1. Bi2Ta3NbGe4Sb2 in I4mm: DFT (r2SCAN) density of electronic states g(E) within roughly 0.4 eV on either side of the Fermi level 0.268 states/eV per atom
2. Rh2Sn in Pnma, In(Sn), 12.5% In doping: DFT (r2SCAN) density of electronic states g(E) within roughly 0.4 eV on either side of the Fermi level 0.686 states/eV per atom
3. MoSi7C8 in R3m, N(C) (site 5 of 8), 4.17% N doping: DFT (r2SCAN) density of electronic states g(E) within roughly 0.4 eV on either side of the Fermi level 0.149 states/eV per atom
4. ε-Fe2N-type ditungsten carbide, S(C) (site 1 of 2), site fraction 1/9: vdW-DF-C09 density of electronic states g(E) within roughly 0.4 eV on either side of the Fermi level 0.465 states/eV per atom
5. bct tin in I4/mmm, neutral V(Sn), simulation box of 32 atoms: DFT (r2SCAN) (remark: doubtful: the k-mesh, or the interpolation on it, may be too coarse) density of electronic states g(E) within roughly 0.4 eV on either side of the Fermi level 0.583 states/eV per atom
6. BiSb3 in R3m, Ga substituting for Sb (next to 6 Sb), 1 in 21: DFT-PBEsol density of electronic states g(E) within roughly 0.4 eV on either side of the Fermi level 0.285 states/eV per atom
7. 1T-platinum diselenide in P-3m1, I(Se), site fraction 1/18: DFT-PBE density of electronic states g(E) within roughly 0.4 eV on either side of the Fermi level 0.295 states/eV per atom
8. Nb4CN3 in Fmm2, neutral V(N) (site 2 of 2), simulation box of 24 atoms: WC density of electronic states g(E) within roughly 0.4 eV on either side of the Fermi level 0.339 states/eV per atom
9. Ir2Pt2GeSi3 in Pm: DFT-PBE density of electronic states g(E) within roughly 0.4 eV on either side of the Fermi level 0.170 states/eV per atom
10. Hf2Ti3CN4 in R3m, neutral Ti-on-Hf antisite (next to 3 C and 3 N), 40-atom cell: DFT-PBE density of electronic states g(E) within roughly 0.4 eV on either side of the Fermi level 0.362 states/eV per atom
11. PtNiSi2 in Pmn21, neutral V(Pt), simulation box of 32 atoms: DFT (r2SCAN) density of electronic states g(E) within roughly 0.4 eV on either side of the Fermi level 0.271 states/eV per atom
12. HfTiSi4 in Amm2, neutral V(Hf), simulation box of 30 atoms: DFT-PBE density of electronic states g(E) within roughly 0.4 eV on either side of the Fermi level 0.273 states/eV per atom